compound & space group & case & functional & binding energy of the lowest direct exciton [eV] & refractive index at 589 nm with excitons \\
\hline
AlNbO4 & Cmcm, orthorhombic & on the lattice of AlVO4 & G0W0+BSE & 0.681 & 2.029 \\